First-principles data

crystal  case  method  remark  ²H C_Q [MHz]  electric field gradient asymmetry parameter
amorphous InGaZnO4  H atom (neighbours Zn at 1.75 Å (which has 3 O), In at 2.10 Å (5 O); nearest O at 2.62 and 2.79 Å) at interstitial H (charge -1; as H on metal; nearest metals Zn at 1.7 Å, In at 2.1 Å, Zn at 2.9 Å, Ga at 3.0 Å and In at 3.2 Å)  r²SCAN  such values missed their lab check, which had only other elements; a learned potential made the glass; usually not the lowest form at this charge; includes a lasting rearrangement of the glass; the sign means little, as η is near 1  0.028  0.91